Computed values

crystal	symmetry	system	expt.	method	remark	result
NbTa3O8	Immm	-	-	GGA-PBE	-	density of states within about 0.4 eV of the Fermi level 0.410 states/eV per atom
W3VSe2Te6	Pm	-	-	SCAN	-	density of states within about 0.4 eV of the Fermi level 0.313 states/eV per atom
VNb4ZrN6	P3m1, trigonal	on the lattice of RuNb4VN6	-	GGA-PBEsol	-	density of states within about 0.4 eV of the Fermi level 0.524 states/eV per atom
Mn3CoCu2Al6	P4/mmm	at 20 GPa	-	LDA	-	density of states within about 0.4 eV of the Fermi level 0.575 states/eV per atom; spin polarisation near the Fermi level -43.68 %; largest spin moment on one atom 1.606 μB
VHfO4	Pmc21, orthorhombic	+0.5% uniaxial strain along [001]	-	LDA	-	density of states within about 0.4 eV of the Fermi level 0.299 states/eV per atom; largest spin moment on one atom 0.797 μB
Nb2AsP	Imm2	+1% uniaxial strain along [001]	-	GGA-PBE	-	density of states within about 0.4 eV of the Fermi level 0.294 states/eV per atom; energy relative to the unstrained cell 0.856 meV/atom; uniaxial stress, positive in tension 1.752 GPa
ZrHfAs2P2	Pm, monoclinic	-2.4% uniaxial strain along [100]	-	GGA-PBE	-	density of states within about 0.4 eV of the Fermi level 0.186 states/eV per atom; energy relative to the unstrained cell 5.989 meV/atom; uniaxial stress, positive in tension -4.339 GPa
Mn2LiS4	Fd-3m, cubic	-1.5% uniaxial strain along [110]	-	GGA-PBE	doubtful	density of states within about 0.4 eV of the Fermi level 0.483 states/eV per atom; spin polarisation near the Fermi level -67.95 %
ordered W0.5Mo0.5S2	Pm, monoclinic	-	-	r²SCAN	-	density of states within about 0.4 eV of the Fermi level 0.282 states/eV per atom
Hf5NbCN5	P3m1	-	-	optB86b-vdW	-	density of states within about 0.4 eV of the Fermi level 0.304 states/eV per atom
ZrTi6PtSi8	Pm	+2.25% uniaxial strain along [001], other dimensions held	-	r²SCAN	-	density of states within about 0.4 eV of the Fermi level 0.477 states/eV per atom; energy relative to the unstrained cell 3.022 meV/atom; uniaxial stress, positive in tension 3.015 GPa
Mn3NiN	P-4m2	+2.4% biaxial strain in the (001) plane	-	rSCAN	-	density of states within about 0.4 eV of the Fermi level 0.481 states/eV per atom; largest spin moment on one atom 3.387 μB
Ni3Pt2CoSi6	P4mm, tetragonal	-0.5% biaxial strain in the (001) plane	-	PW91	-	density of states within about 0.4 eV of the Fermi level 0.274 states/eV per atom
ordered SnSe1.5Te0.5	P3m1, trigonal	-	-	PBE+D3(BJ)	-	density of states within about 0.4 eV of the Fermi level 0.461 states/eV per atom
WZrN2	P-6, hexagonal	-1% biaxial strain in the (0001) plane	-	GGA-PBE	-	density of states within about 0.4 eV of the Fermi level 0.163 states/eV per atom; energy relative to the unstrained cell 4.535 meV/atom; mean in-plane stress, positive in tension -5.957 GPa
Ga2AlN2Sb	P3m1	-	-	GGA-PBEsol	-	density of states within about 0.4 eV of the Fermi level 0.197 states/eV per atom
Ni2CoMn	Pmm2, orthorhombic	-4.5% biaxial strain in the (001) plane, other dimensions held	-	GGA-PBEsol	-	density of states within about 0.4 eV of the Fermi level 1.228 states/eV per atom; spin polarisation near the Fermi level 31.66 %; largest spin moment on one atom 2.558 μB; energy relative to the unstrained cell 71.68 meV/atom; mean in-plane stress, positive in tension -27.76 GPa
Ti8C5	R-3m, rhombohedral	-2.4% biaxial strain in the (0001) plane	-	RPBE	-	density of states within about 0.4 eV of the Fermi level 0.508 states/eV per atom
Ni4CoSi10	I4/m, tetragonal	at 2.5 GPa	-	GGA-PBEsol	-	density of states within about 0.4 eV of the Fermi level 0.225 states/eV per atom
NbTiN2	Imma, orthorhombic	on the lattice of ZrNbN2	-	r²SCAN	-	density of states within about 0.4 eV of the Fermi level 0.517 states/eV per atom
Ga8Cd3	Immm, orthorhombic	-	-	rev-vdW-DF2	-	density of states within about 0.4 eV of the Fermi level 0.364 states/eV per atom
Ni2FeMn	P4/mmm, tetragonal	-3% biaxial strain in the (001) plane, other dimensions held	-	GGA-PBE	-	density of states within about 0.4 eV of the Fermi level 0.901 states/eV per atom; largest spin moment on one atom 2.913 μB
La-123 (Cu3LaBa2O7)	-	-3% uniaxial strain along [001], other dimensions held	-	optB88-vdW	doubtful	density of states within about 0.4 eV of the Fermi level 0.386 states/eV per atom
Fe	I4/mmm	+2.25% shear strain between [100] and [001]	unstrained Fe (γ (fcc), Fm-3m): ordered moment 0.7 μB (for Fe, approximate, metastable γ-Fe at low temperature)	GGA-PBE	-	density of states within about 0.4 eV of the Fermi level 1.283 states/eV per atom; largest spin moment on one atom 1.588 μB; energy relative to the unstrained cell 2.728 meV/atom; shear stress 3.682 GPa
TiVO4	P21/c	+1.5% biaxial strain in the (001) plane	-	r²SCAN	doubtful	density of states within about 0.4 eV of the Fermi level 0.344 states/eV per atom; spin polarisation near the Fermi level 97.61 %
LiNa5Se6	P-62m, hexagonal	at 6 GPa	-	optB86b-vdW	doubtful: the k-mesh, or the interpolation on it, may be too coarse	density of states within about 0.4 eV of the Fermi level 0.298 states/eV per atom
cubic FeSrO3	-	spins alternating (110) planes	FeSrO3 (perovskite, Pm-3m): ordered moment 2.7 μB (for Fe, 77 K, helical spin structure)	GGA-PBEsol	-	density of states within about 0.4 eV of the Fermi level 0.346 states/eV per atom; largest spin moment on one atom 2.851 μB; energy relative to the ferromagnetic start 191.1 meV per Fe atom
Ag2NiPd	Pmmm, orthorhombic	no spin	-	GGA-PBE	doubtful	density of states within about 0.4 eV of the Fermi level 1.006 states/eV per atom
V5Ta2TiC4	P3m1, trigonal	-4.5% biaxial strain in the (0001) plane	-	PBE+SOC	-	density of states within about 0.4 eV of the Fermi level 0.559 states/eV per atom
W2NbC3	P3m1, trigonal	P3m1 order with 17% unlike pairs	-	rSCAN	-	density of states within about 0.4 eV of the Fermi level 0.520 states/eV per atom
NbZrHf2O8	Pmm2, orthorhombic	+0.75% biaxial strain in the (001) plane	-	GGA-PBE	doubtful	density of states within about 0.4 eV of the Fermi level 0.256 states/eV per atom
WHfN2	P-6, hexagonal	+2.25% biaxial strain in the (0001) plane	-	PW91	-	density of states within about 0.4 eV of the Fermi level 0.165 states/eV per atom